Calculated properties

Mn2MgCsI8 (#148) / r2SCAN+U+rVV10 / ⟨V_Bader⟩(Cs) 41.8 Å^3 / ⟨V_Bader⟩(Mg) 6.5 Å^3 / ⟨V_Bader⟩(Mn) 16.1 Å^3 / ⟨V_Bader⟩(I) 48.3 Å^3